DFT results

| Compound | System | Method | Remark | Result |
|---|---|---|---|---|
| the reaction Rh(C2H4)2(Cp)* → Rh(C2H4)(Cp)* + C2H4* on Rh(211) precovered with 1.7 (Cp) per nm² | 1.78 nm² cell | harmonic transition-state theory on optB88-vdW//rev-vdW-DF2 | the same calculation in rev-vdW-DF2 missed its lab check on clean surfaces' barriers; the layer rearranges into a higher form than its reference, and a lower one may exist; the search may have missed a lower arrangement of the layer; may be too fast, as any rise to the separated fragments isn't counted | log10(s$_{r}$) at 300 °C, with s$_{r}$ the reactive sticking coefficient without blocking by the layer 0.0 |
| decomposition of surface-bound HCOOH to surface-bound CHOH and O on Mo(110) with 4.5 coadsorbed N(CH$_{3}$)$_{2}$ per nm² | lateral cell area: 1.12 nm² | harmonic transition-state theory on r²SCAN+rVV10//rev-vdW-DF2 | the same calculation in rev-vdW-DF2 missed its lab check on clean surfaces' barriers; the layer rearranges into a higher form than its reference, and a lower one may exist; any barrier to entering the layer is left out | log10(s$_{r}$) at 300 °C, with s$_{r}$ the reactive sticking coefficient without blocking by the layer 0.0 |
| reaction Ir(EtCp)(chd)* → Ir(chd)* + (EtCp)* on Ir(111) precovered with 5.0 O per nm² | 1.61 nm² cell, chd: 1,3-cyclohexadiene | harmonic transition-state theory on optB88-vdW//rev-vdW-DF2 | the same calculation in rev-vdW-DF2 missed its lab check on clean surfaces' barriers; any barrier to entering the layer is left out; DFT didn't follow the whole path; may be too fast, as any rise to the separated fragments isn't counted | log10(s$_{r}$) at 300 °C, with s$_{r}$ the reactive sticking coefficient without blocking by the layer -1.1 |
| reaction Ru(C6H6)(chd)* → Ru(chd)* + C6H6* on Ru(10-15) precovered with 5.9 O per nm² | 1.69 nm² cell, chd: 1,3-cyclohexadiene | harmonic transition-state theory on r²SCAN+rVV10//rev-vdW-DF2 | the same calculation in rev-vdW-DF2 missed its lab check on clean surfaces' barriers; the layer rearranges into a higher form than its reference, and a lower one may exist; the search may have missed a lower arrangement of the layer; may be too fast, as any rise to the separated fragments isn't counted | log10(s$_{r}$) at 300 °C, with s$_{r}$ the reactive sticking coefficient without blocking by the layer 0.0 |
| the reaction SiH3Cl* → SiH2Cl* + H* on Si-terminated TaSi2(10-12) precovered with 7.9 CH3 per nm² | 1.53 nm² cell | harmonic transition-state theory on optB88-vdW//rev-vdW-DF2 | the same calculation in rev-vdW-DF2 missed its lab check on clean surfaces' barriers; the layer has a lower arrangement that the search missed; the surface itself rearranges; any barrier to entering the layer is left out | log10(s$_{r}$) at 300 °C, with s$_{r}$ the reactive sticking coefficient without blocking by the layer -2.9 |
| reaction SiH3CH3* → CH3* + SiH3* on Si-terminated PtSi(011) (axes b < a < c) precovered with 6.3 Cl per nm² | lateral cell area: 1.58 nm² | harmonic transition-state theory on RPBE//rev-vdW-DF2 | only an estimate, as no saddle converged | log10(s$_{r}$) at 300 °C, with s$_{r}$ the reactive sticking coefficient without blocking by the layer -33.0 |
| the reaction Ni(CH2CHCH2)(Cp)* → Ni(CH2CHCH2)* + (Cp)* on Ni/Si-terminated NiSi(111) precovered with 7.8 Ni per nm² | 1.16 nm² cell | harmonic transition-state theory on optB88-vdW//rev-vdW-DF2 | the same calculation in rev-vdW-DF2 missed its lab check on clean surfaces' barriers; only an estimate, as no saddle converged; may be too fast, as any rise to the separated fragments isn't counted | log10 γ at 300 °C, γ = reaction probability per gas-surface collision 0.0 |
| H transfer to the surface (Si$_{2}$H$_{6}$* → SiH$_{3}$SiH$_{2}$* + H*) on the Si-terminated (112) slab of tetragonal WSi$_{2}$ with a preadsorbed Br layer of 6.4 atoms nm⁻² | lateral cell area: 1.24 nm² | harmonic transition-state theory on r²SCAN+rVV10//rev-vdW-DF2 | the same calculation in rev-vdW-DF2 missed its lab check on clean surfaces' barriers; the layer has a lower arrangement that the search missed; the saddle has no imaginary mode on a rigid slab; the surface itself rearranges; the saddle is mainly another motion than the bond's breaking | log10(s$_{r}$) at 300 °C, with s$_{r}$ the reactive sticking coefficient without blocking by the layer -9.9 |
| the reaction Ni(iPr-amd)2* → Ni(CH3CH(CH2)NC(CH3)NCH(CH3)CH3)(iPr-amd)* + H* on Al/Ni-terminated NiAl(110) precovered with 4.9 C2H5 per nm² | 1.64 nm² cell, iPr-amd: N,N'-diisopropylacetamidinate | harmonic transition-state theory on RPBE//rev-vdW-DF2 | the barrier may be too high, as the path starts above the reactants' lowest state; may be too fast, as any rise to the separated fragments isn't counted | log10(s$_{r}$) at 300 °C, with s$_{r}$ the reactive sticking coefficient without blocking by the layer -42.5 |
| reaction CO* → C* + O* on Si-terminated NiSi2(111) precovered with 7.8 CO per nm² | lateral cell area: 1.15 nm² | harmonic transition-state theory on r²SCAN+rVV10//rev-vdW-DF2 | the same calculation in rev-vdW-DF2 missed its lab check on clean surfaces' barriers; the layer has a lower arrangement that the search missed; the surface itself rearranges; the layer is metastable | log10(s$_{r}$) at 300 °C, with s$_{r}$ the reactive sticking coefficient without blocking by the layer -12.7 |
| SiH$_{3}$Cl* → SiH$_{3}$* + Cl* step on a RhSi(011) surface (MnP type, b < a < c) terminated by Si and precovered with 12.6 Si atoms per nm² | lateral cell area: 1.58 nm² | harmonic transition-state theory on RPBE//rev-vdW-DF2 | the search may have missed a lower arrangement of the layer | log10 γ at 300 °C, γ = reaction probability per gas-surface collision -11.5 |
| reaction Ru(chd)(CO)3* → Ru(chd)(CO)2* + CO* on Al-terminated RuAl(100) precovered with 22.3 Ru per nm² | 1.61 nm² cell, chd: 1,3-cyclohexadiene | harmonic transition-state theory on r²SCAN+rVV10//rev-vdW-DF2 | the same calculation in rev-vdW-DF2 missed its lab check on clean surfaces' barriers; the barrier may be too high, as the path starts above the reactants' lowest state; may include the slab's own magnetism; the search may have missed a lower arrangement of the layer; may be too fast, as any rise to the separated fragments isn't counted | log10 γ at 300 °C, γ = reaction probability per gas-surface collision 0.0 |
| reaction Cu(hfac)(cod)* → Cu(cyclo[CH2CH2CHCHCH2CHCHCH])(hfac)* + H* on Al-terminated θ-CuAl2(001) precovered with 15.9 Al per nm² | 1.83 nm² cell, cod: 1,5-cyclooctadiene, hfac: hexafluoroacetylacetonate | harmonic transition-state theory on r²SCAN+rVV10//rev-vdW-DF2 | the same calculation in rev-vdW-DF2 missed its lab check on clean surfaces' barriers; may be too fast, as any rise to the separated fragments isn't counted | log10 γ at 300 °C, γ = reaction probability per gas-surface collision 0.0 |
| reaction AlH2(iPr-amd)* → AlH2* + iPr-amd* on Al/Co-terminated CoAl(110) | iPr-amd: N,N'-diisopropylacetamidinate | harmonic transition-state theory on rev-vdW-DF2 | this method missed its lab check on barriers; only an estimate, as no saddle converged; further bonds break past the saddle | log10 γ at 300 °C, γ = reaction probability per gas-surface collision -0.4 |
| the reaction SiH3N(CH3)2* → SiH2N(CH3)2* + H* on Si-terminated C54-TiSi2(111) precovered with 3.7 N(CH3)2 per nm² | 1.36 nm² cell | harmonic transition-state theory on rev-vdW-DF2 | this method missed its lab check on clean surfaces' barriers; the layer rearranges into a higher form than its reference, and a lower one may exist; any barrier to entering the layer is left out; may be too fast, as any rise to the separated fragments isn't counted | log10(s$_{r}$) at 300 °C, with s$_{r}$ the reactive sticking coefficient without blocking by the layer -6.9 |